When triclinic Cl6OSTi (space group P-1, triclinic) (-3% biaxial strain in the (001) plane) is calculated with PET-OMAD-S+D3(BJ) (machine-learned potential), the V/N is 21.9 Å3/atom. We ran LDA on SiH8 (space group I-4m2) (at 1 GPa) and found that its V/N is 7.5 Å3/atom. We ran optB86b-vdW on tetragonal HgTi (space group P4/nmm, tetragonal) and found that its net magnetic moment μ is 0.17 μ_B/atom. We ran OFR2 on Fe7Pt (space group P4/mmm) and found that its V/N is 11.9 Å3/atom. We ran HSE06 on stannite-type CdCu2SiTe4 and found that its V/N is 28.4 Å3/atom. When tetragonal Ag2Cu2Ru3 (space group I4mm, tetragonal) is calculated with optB88-vdW, the ΔH_f is 0.29 eV/atom. We ran HSE12s on tetragonal EuNi4Sb2 (space group I4/mcm, tetragonal) and found that its DOS near E_F (about ±0.4 eV) is 0.418 states/eV per atom, its degree of spin polarisation around E_F is -10.56 % and its maximum atom-resolved spin moment is 6.986 μB. We ran PET-OMat-S+D3(BJ) (machine-learned potential) on monoclinic Ga2SSe (space group Cm, monoclinic) (-1% uniaxial strain along [100]) (remark: doubtful: it relaxed to a cell whose proportions differ from the given one's by over 8%) and found that its V/N is 22.9 Å3/atom. We ran MACE-MPA-0 (machine-learned potential) on orthorhombic FeMnNiPt (space group Pmmm, orthorhombic) (at 3 GPa) and found that its V/N is 12.9 Å3/atom. When hexagonal Au3BaCu2 (space group P6/mmm, hexagonal) (on the lattice of BaPt3Cu2) is calculated with HSEsol, the bulk modulus is 157 GPa. When orthorhombic Cd3S3SnTe (space group Amm2, orthorhombic) is calculated with r2SCAN, the calculated energy band gap is 0.00 eV. When tetragonal Ag2Al2La (space group I4/mmm, tetragonal) is calculated with SG4, the V/N is 20.9 Å3/atom.